ordered SnGeSe1.75S1.25 (space group P1, triclinic) by rev-vdW-DF2 -> electron band mass 0.77 m_0
LiSnBr3 (space group Cmc2_1, orthorhombic), free-standing 2D crystal, 2 layers by rev-vdW-DF2 -> electron band mass 0.55 m_0
InGaAl2S4Se2 (space group Cm) by HSE06+D3 -> electron band mass 0.31 m_0
Ge2Bi2Se5 (space group P-3m1, trigonal) by rSCAN -> electron band mass 0.17 m_0
YAgS2 (space group P3m1, trigonal) by LDA -> electron band mass 0.27 m_0
ordered ScOCl0.5Br0.5 (space group Pmm2, orthorhombic), free-standing 2D crystal, 1 layer by HSE06+D3 -> electron band mass 1.13 m_0
Cs2CdGeTe4 (space group I-42m) by r²SCAN+D3(BJ) -> electron band mass 0.41 m_0
Cs2PdS2 (space group Immm, orthorhombic) by r²SCAN (remark: doubtful) -> electron band mass 1.45 m_0
ordered YGa2Sc0.5Al0.5N4 (space group Amm2, orthorhombic) by GGA-PBEsol -> electron band mass 0.24 m_0
TiSiC2 (space group P-4m2, tetragonal) by GGA-PBEsol (remark: doubtful: the gap is so narrow that the bands may be inverted) -> electron band mass 0.44 m_0
ordered Sr0.5Ca1.5Si0.5Ge0.5 (space group Pm, monoclinic) by r²SCAN -> electron band mass 0.25 m_0
Sr4Ag4TeS3Br4 (space group I4mm, tetragonal) by r²SCAN -> electron band mass 0.27 m_0
ZrPtSSe3 (space group Pm, monoclinic), free-standing 2D crystal, 1 layer by r²SCAN+D3(BJ)-ATM -> electron band mass 0.41 m_0
MgBeSi2P4 (space group I-4) by r²SCAN-L -> electron band mass 0.40 m_0
ordered Hf0.6Zr0.4S0.8Se1.2 (space group Cm, monoclinic) by rVV10 (remark: doubtful) -> electron band mass 0.53 m_0
ordered BaIn0.5Ga1.5O4 (space group R-3m, rhombohedral) by r²SCAN -> electron band mass 0.30 m_0
ordered AlP0.25As0.25Sb0.5 (space group P3m1, trigonal) by LDA (remark: doubtful: the gap is so narrow that the bands may be inverted) -> electron band mass 0.20 m_0
Pb2Bi2AsPO10 (space group P1, triclinic) by GGA-PBEsol -> electron band mass 0.62 m_0
CsRb2Ag3P2 (space group R-3m, rhombohedral) by r²SCAN -> electron band mass 0.35 m_0
ordered In0.25Al0.25Ga0.5P0.75As0.25 (space group Pm, monoclinic) by GGA-PBEsol -> electron band mass 0.10 m_0
NaSbS2 (space group C2/m) by r²SCAN -> electron band mass 0.26 m_0
LuGaO3 (space group R-3c, rhombohedral) by r²SCAN+D3(BJ)-ATM -> electron band mass 0.40 m_0
PbGeN6Br2 (space group Pm) by r²SCAN -> electron band mass 0.54 m_0
MgInSiN3 (space group Cc, monoclinic) by mTASK -> electron band mass 0.32 m_0
ordered Hf0.75Zr0.25Se2 (space group P1, triclinic) by r²SCAN -> electron band mass 0.74 m_0
YInI6 (space group C2, monoclinic) by LDA -> electron band mass 0.58 m_0
Rb2Li2PbO4 (space group C2/m) by GGA-PBEsol -> electron band mass 0.41 m_0
Y2BiSbO8 (space group Cmmm, orthorhombic) by r²SCAN -> electron band mass 0.33 m_0
LaH2Cl (space group R-3m, rhombohedral), free-standing 2D crystal, 2 layers by r²SCAN+D3(BJ) -> electron band mass 1.73 m_0
Fr2PoCl4Br2 (space group I4/mmm, tetragonal) by GGA-PBEsol -> electron band mass 0.55 m_0
Ba2Zr3O8 (space group C2/m, monoclinic) by OFR2 -> electron band mass 1.37 m_0
TiMnIrSn (space group F-43m, cubic) by r²SCAN -> electron band mass 0.68 m_0